Calculated properties

When Ag3Ni2RhO6 (space group C2/m) is calculated with r2SCAN+U, the volume is 11 Å³ per atom. When PrRh2B2C (space group I4/mmm) is calculated with r2SCAN, the formation energy is -0.6 eV per atom.